Task: estimate the LDA result for a sheet of MnSeTe.
Answer: average DOS within approximately ±0.2 eV of the Fermi level 0.634 states/eV per atom, spin polarization near the Fermi level -29.12 % and maximum local spin moment 2.804 μB

Task: estimate the r²SCAN result for VTaSi4 [P4/mmm, No. 123] (superlattice with 1/1 periodicity).
Answer: mass density 7.022 g cm⁻³, average nearest-neighbor distance 2.555 Å, length of lattice vector a 3.196 Å, c-axis length 7.968 Å, mean separation ⟨d⟩ between vanadium and its 10 closest neighbors 2.576 Å and mean separation ⟨d⟩ between tantalum and its 10 closest neighbors 2.687 Å

Q: What does PBEsol give for Cu2HgSbSe2S2 [Fmm2, No. 42] (superlattice with 1/1 periodicity)?
A: The power reflection coefficient at 589 nm is 37.43 %, the real refractive index (589 nm) is 3.271, the Im(ñ) at 589 nm is 1.633, the real refractive index (193 nm) is 1.694 and the Im(ñ) at 193 nm is 1.969.

Task: estimate the PBEsol result for Ga2Au6CaBa [P4mm, No. 99] (superlattice with 2/2 periodicity).
Answer: average volume per atom 22 A^3/atom

Task: estimate the r²SCAN result for Sn2GaAlBa2H2 [P3m1, No. 156] (superlattice with 2/2 periodicity).
Answer: effective mass of electrons 0.08 m0

Q: What does SevenNet-0 (machine-learned potential) give for Sc3SiS2 [Immm, No. 71]?
A: The ΔH_f is -1.5 eV per atom.

Q: What does r²SCAN give for GaInY2C2O2 [P3m1, No. 156] (superlattice with 2/2 periodicity)?
A: The average volume per atom is 15 A^3/atom.

Task: estimate the PBEsol result for Cd2SeS [P3m1, No. 156] (superlattice with 2/2 periodicity).
Answer: calculated bandgap energy 0.6 eV